According to DFT-LDA, C4H10Se in P1, no. 1 has a directional harmonic mean hole mass ⟨1/m_h*⟩⁻¹ of 3.718 m₀. At the r2SCAN meta-GGA level, MgGeAs2 in I-42d, no. 122 (P = 0.5 GPa) shows a directional harmonic mean hole mass ⟨1/m_h*⟩⁻¹ of 0.199 m₀. At the r2SCAN+D3(BJ) level, W2MoSe4Te2 in P3m1 (+1.5% biaxial strain in the (0001) plane, other dimensions held) (remark: doubtful) shows a directional harmonic mean hole mass ⟨1/m_h*⟩⁻¹ of 1.106 m₀. According to r2SCAN+D3(BJ), SiIBr2 in C2/m, no. 12 has a directional harmonic mean hole mass ⟨1/m_h*⟩⁻¹ of 1.794 m₀. At the r2SCAN+D3(BJ) level, InGa3S4 in R3m (at 4 GPa) shows a directional harmonic mean hole mass ⟨1/m_h*⟩⁻¹ of 0.372 m₀. According to optB88-vdW, yttrium scandium aluminum nitride (YSc2AlN4) in Cm, no. 8 has a directional harmonic mean hole mass ⟨1/m_h*⟩⁻¹ of 0.489 m₀. According to HSE06 hybrid DFT, NaHSe in P21/m, no. 11 (remark: doubtful) has a directional harmonic mean hole mass ⟨1/m_h*⟩⁻¹ of 0.684 m₀. According to MS0, Mg7CdS6Se2 in P3m1, no. 156 (biaxially strained by +1% in the (0001) plane) has a directional harmonic mean hole mass ⟨1/m_h*⟩⁻¹ of 0.709 m₀. According to vdW-DF, KAuCdS2 in P2/c (+1% uniaxial strain along [100], other dimensions held) has a directional harmonic mean hole mass ⟨1/m_h*⟩⁻¹ of 0.985 m₀. At the DFT (PBEsol) level, strontium lanthanum lead oxide (SrLa2PbO6) in R-3, no. 148 shows a directional harmonic mean hole mass ⟨1/m_h*⟩⁻¹ of 1.137 m₀, an arithmetic mean of the Voigt and Reuss shear moduli of 42.13 GPa, an E_VRH of 108.1 GPa, an elastic tensor component C11 of 184.2 GPa and an elastic tensor component C12 of 84.77 GPa. At the OFR2 level, C3H5ClN2Se in P21/c (remark: doubtful) shows a directional harmonic mean hole mass ⟨1/m_h*⟩⁻¹ of 4.022 m₀. According to r2SCAN+D3(BJ), zirconium platinum phosphide (Zr3Pt4P4) in I-42m, no. 121 has a directional harmonic mean hole mass ⟨1/m_h*⟩⁻¹ of 0.282 m₀. At the GLLB-SC level, beryllium cadmium sulfide (BeCd4S5) in I-4, no. 82 (biaxially strained by +2.25% in the (001) plane) shows a directional harmonic mean hole mass ⟨1/m_h*⟩⁻¹ of 0.483 m₀. At the DFT-LDA level, Al5GaP4As2 in Cm, no. 8 (biaxially strained by -1% in the (001) plane) shows a directional harmonic mean hole mass ⟨1/m_h*⟩⁻¹ of 0.347 m₀, a strain-induced change in total energy of 1.986 meV/atom and an average in-plane stress (σ_xx + σ_yy)/2 (tensile > 0) of -1.558 GPa. At the DFT (PBEsol) level, MgSnN2 in Cm (remark: doubtful) shows a directional harmonic mean hole mass ⟨1/m_h*⟩⁻¹ of 1.425 m₀. According to DFT-LDA, C18H4I4N4S4 in P-1, no. 2 (P = 4 GPa) has a directional harmonic mean hole mass ⟨1/m_h*⟩⁻¹ of 1.366 m₀. According to r2SCAN meta-GGA, ordered In0.75Ga0.25P in Amm2, no. 38 (biaxially strained by +2.25% in the (001) plane) has a directional harmonic mean hole mass ⟨1/m_h*⟩⁻¹ of 0.178 m₀, a strain-induced change in total energy of 7.541 meV/atom and an average in-plane stress (σ_xx + σ_yy)/2 (tensile > 0) of 2.181 GPa. At the r2SCAN+D3(BJ)-ATM level, LiH4PCO3 in P21/c, no. 14 (uniaxial [010] strain of -2.4%) (remark: doubtful) shows a directional harmonic mean hole mass ⟨1/m_h*⟩⁻¹ of 4.599 m₀. According to PBEsol+D3(BJ), Mg2SiO4 in P-3m1, no. 164 (-2.4% equibiaxial strain in (0001), other strain components zero) has a directional harmonic mean hole mass ⟨1/m_h*⟩⁻¹ of 3.443 m₀. According to DFT (PBEsol), MgK2Br2Cl2 in I4/mmm, no. 139 has a directional harmonic mean hole mass ⟨1/m_h*⟩⁻¹ of 1.697 m₀, an arithmetic mean of the Voigt and Reuss shear moduli of 10.64 GPa, an E_VRH of 27.50 GPa, an elastic tensor component C11 of 45.62 GPa and an elastic tensor component C12 of 11.97 GPa. According to r2SCAN meta-GGA, barium copper oxide (BaCu2O2) in I41/amd, no. 141 has a directional harmonic mean hole mass ⟨1/m_h*⟩⁻¹ of 0.960 m₀. According to rev-vdW-DF2, TeO3 in P-421c, no. 114 (P = 2 GPa) (remark: doubtful: the gap is so narrow that the bands may be inverted) has a directional harmonic mean hole mass ⟨1/m_h*⟩⁻¹ of 3.005 m₀. At the rev-vdW-DF2 level, AlB2N3 in C2/m, no. 12 (P = 1 GPa) (remark: doubtful) shows a directional harmonic mean hole mass ⟨1/m_h*⟩⁻¹ of 1.026 m₀. According to DFT (PBEsol), Si3C4 in C2/m, no. 12 (+4.5% [100]/[010] shear strain) has a directional harmonic mean hole mass ⟨1/m_h*⟩⁻¹ of 0.464 m₀, a strain-induced change in total energy of 12.41 meV/atom and a shear stress τ of 8.815 GPa. At the TPSS level, Sn3Mg4GeSb8 in P1, no. 1 shows a directional harmonic mean hole mass ⟨1/m_h*⟩⁻¹ of 0.151 m₀. At the rVV10 level, C6HF5O in Cc, no. 9 (remark: doubtful) shows a directional harmonic mean hole mass ⟨1/m_h*⟩⁻¹ of 6.414 m₀. According to DFT (PBEsol), ordered ZnS0.5Se0.5 in P3m1, no. 156 has a directional harmonic mean hole mass ⟨1/m_h*⟩⁻¹ of 0.318 m₀, an arithmetic mean of the Voigt and Reuss shear moduli of 30.61 GPa, an E_VRH of 80.25 GPa, an elastic tensor component C11 of 113.6 GPa and an elastic tensor component C12 of 53.32 GPa. At the rVV10 level, C6H4Br2S in P21/c, no. 14 (P = 1.5 GPa) shows a directional harmonic mean hole mass ⟨1/m_h*⟩⁻¹ of 2.065 m₀. At the rVV10 level, C6H8N3O5Re in P-1, no. 2 (remark: doubtful) shows a directional harmonic mean hole mass ⟨1/m_h*⟩⁻¹ of 5.218 m₀. According to DFT-LDA, C4H5N3O5 in P-1, no. 2 (P = 3 GPa) has a directional harmonic mean hole mass ⟨1/m_h*⟩⁻¹ of 2.940 m₀. According to TASK, MgHgZnSe3 in P63mc (at 6 GPa) has a directional harmonic mean hole mass ⟨1/m_h*⟩⁻¹ of 0.491 m₀. According to TM, tantalum vanadium nitride (Ta3V3N10) in Amm2, no. 38 (biaxially strained by +0.5% in the (001) plane) has a directional harmonic mean hole mass ⟨1/m_h*⟩⁻¹ of 0.450 m₀.